PBE gives Na4BrF3 in Pm-3m (remark: doubtful: the cell and its end members may not have kept one structure) an E_mix (ref. NaF and NaBr, both Fm-3m) of 189.6 meV/atom.